{"formula": "LiNpCu2P2", "sg": "P-3m1", "xc": "r²SCAN", "calculated energy gap including spin-orbit interaction [eV]": 0.00}
{"formula": "Cs2TlAlF6", "sg": "#225", "xc": "r²SCAN", "bulk modulus K [GPa]": 43}
{"formula": "RbYP2O7", "sg": "#14", "xc": "r²SCAN", "principal EFG component V_zz at the Rb site [×10²¹ V/m²]": -3.42, "EFG asymmetry (Rb)": 0.20, "magnitude of C_Q(Rb) [MHz]": 11.0, "highest Rb NQR frequency [MHz]": 5.55, "principal EFG component V_zz at the Y site [×10²¹ V/m²]": 3.99, "EFG asymmetry (Y)": 0.79}
{"formula": "Ti3CuAl2C", "sg": "#227", "xc": "r²SCAN", "modulus of rigidity (G) [GPa]": 120, "E-modulus [GPa]": 287, "Poisson ratio": 0.20, "volumetric mass density [g/cc]": 4.78, "bulk modulus [GPa]": 158, "universal elastic anisotropy (A_U)": 0.03}